DFT results

A neutral Mo vacancy in orthorhombic Ge4 Mo1 Nb1 [Pmc21, orthorhombic] (24-atom supercell) was studied in PBEsol, where its mean outward shift of the defect site's first shell of neighbours equals -0.019 Å and its largest shift of a host atom equals 0.234 Å. A neutral Fe vacancy in tetragonal Co1 Fe1 [P4/mmm, tetragonal] (biaxially strained by -3.6% in the (001) plane, cell of 32 atoms) was studied in PBEsol, where its mean outward shift of the defect site's first shell of neighbours equals -0.030 Å and its largest shift of a host atom equals 0.039 Å. Within PBEsol, a neutral Ag vacancy (next to 6 Ag, 4 Au and 2 Pd) in orthorhombic Ag2 Au1 Pd1 [Pmm2, orthorhombic] (32-atom supercell) is found to have a mean outward shift of the defect site's first shell of neighbours of -0.038 Å and a largest shift of a host atom of 0.074 Å. A neutral Si vacancy (next to 4 Ge, 1 Si and 5 W) in tetragonal Ge2 Si4 W3 [I4/mmm, tetragonal] (36-atom supercell) was studied in PBE, where its mean outward shift of the defect site's first shell of neighbours equals -0.042 Å and its largest shift of a host atom equals 0.235 Å. Within PBEsol, a neutral B vacancy in hexagonal manganese diboride (MnB2) [P6/mmm, hexagonal] (24-atom supercell) is found to have a mean outward shift of the defect site's first shell of neighbours of -0.054 Å and a largest shift of a host atom of 0.054 Å. Within PBE, a neutral Br vacancy in Na4Cl3Br [Immm] (under -0.75% of biaxial strain in the (100) plane, 32-atom cell) is found to have a mean outward shift of the defect site's first shell of neighbours of -0.060 Å and a largest shift of a host atom of 0.080 Å. A neutral O vacancy (site 2 of 4) in tetragonal K3 Nb1 O9 Ta2 [P4/mmm, tetragonal] (30-atom supercell) was studied in PBEsol, where its mean outward shift of the defect site's first shell of neighbours equals 0.164 Å and its largest shift of a host atom equals 0.167 Å. Within PBE+D3(BJ), a neutral S-on-Mo antisite in NbMo2SnS8 [P-6m2] (36-atom cell) is found to have a mean outward shift of the defect site's first shell of neighbours of 0.096 Å and a largest shift of a host atom of 0.215 Å. Within PBE+D3(BJ), a neutral S vacancy (site 1 of 8) in HfSn3S8 [P1] (48-atom cell) is found to have a mean outward shift of the defect site's first shell of neighbours of 0.237 Å and a largest shift of a host atom of 0.273 Å. A neutral Mo vacancy in hexagonal Mo1 S1 Se1 [P63mc, hexagonal] (24-atom supercell) was studied in PBE+D3(BJ), where its mean outward shift of the defect site's first shell of neighbours equals -0.036 Å and its largest shift of a host atom equals 0.090 Å. Within PBE, a neutral C vacancy in monoclinic C1 Ge2 Si3 [Cm, monoclinic] (30-atom supercell) is found to have a mean outward shift of the defect site's first shell of neighbours of -0.103 Å and a largest shift of a host atom of 0.559 Å. Within PBEsol, a neutral Pb vacancy (next to 6 S) in Pb7S5Te2 [P-1] (28-atom cell) is found to have a mean outward shift of the defect site's first shell of neighbours of 0.137 Å and a largest shift of a host atom of 0.171 Å. Within r²SCAN, a neutral Te vacancy in RhTe2 [Pa-3] (24-atom cell) is found to have a mean outward shift of the defect site's first shell of neighbours of 0.011 Å and a largest shift of a host atom of 0.309 Å. Within PBE+D3(BJ), a neutral Se vacancy (site 1 of 4) in trigonal Nb1 S4 Se4 W3 [P3m1, trigonal] (36-atom supercell) is found to have a mean outward shift of the defect site's first shell of neighbours of 0.012 Å and a largest shift of a host atom of 0.014 Å. A neutral Ga vacancy (site 3 of 4) in InGa4P3As2 [Cm] (30-atom cell) was studied in PBE, where its mean outward shift of the defect site's first shell of neighbours equals -0.254 Å and its largest shift of a host atom equals 0.283 Å. Within LDA, a neutral Se vacancy (site 2 of 6) in monoclinic Cd4 Mg1 Se6 Zn1 [Pm, monoclinic] (24-atom supercell) is found to have a mean outward shift of the defect site's first shell of neighbours of -0.302 Å and a largest shift of a host atom of 0.709 Å. A neutral Zn vacancy (site 1 of 6) in trigonal S5 Se1 Zn6 [P3m1, trigonal] (36-atom supercell) was studied in PBEsol, where its mean outward shift of the defect site's first shell of neighbours equals -0.068 Å and its largest shift of a host atom equals 0.105 Å. A neutral Si vacancy (site 4 of 7) in monoclinic C8 Si7 Sn1 [Pm, monoclinic] (32-atom supercell) was studied in r²SCAN, where its mean outward shift of the defect site's first shell of neighbours equals 0.254 Å and its largest shift of a host atom equals 0.374 Å. Within r²SCAN, a neutral Li vacancy (site 2 of 2) in tetragonal lithium thiophosphate (Li3PS4) [I-42m, tetragonal] (32-atom supercell) is found to have a mean outward shift of the defect site's first shell of neighbours of -0.115 Å and a largest shift of a host atom of 0.153 Å. Within PBE, neutral B on the C site in monoclinic B2 C2 La1 [C2/m, monoclinic] (30-atom supercell) is found to have a mean outward shift of the defect site's first shell of neighbours of 0.075 Å and a largest shift of a host atom of 0.112 Å. Neutral Si on the Ge site in orthorhombic Ge1 O4 Si1 [C2221, orthorhombic] (24-atom supercell) was studied in PBEsol, where its mean outward shift of the defect site's first shell of neighbours equals -0.126 Å and its largest shift of a host atom equals 0.146 Å. Neutral Te on the Se site (site 1 of 2) in trigonal In4 S1 Se2 Te1 [P3m1, trigonal] (32-atom supercell) was studied in PBE+D3(BJ), where its mean outward shift of the defect site's first shell of neighbours equals 0.064 Å and its largest shift of a host atom equals 0.066 Å. A neutral Ta vacancy in ferroelectric lithium tantalate (40-atom supercell) was studied in PBEsol, where its mean outward shift of the defect site's first shell of neighbours equals 0.264 Å and its largest shift of a host atom equals 0.708 Å. Neutral C on the N site in orthorhombic C1 Cs1 N1 [Amm2, orthorhombic] (36-atom supercell) was studied in PBEsol, where its mean outward shift of the defect site's first shell of neighbours equals 0.113 Å and its largest shift of a host atom equals 0.113 Å.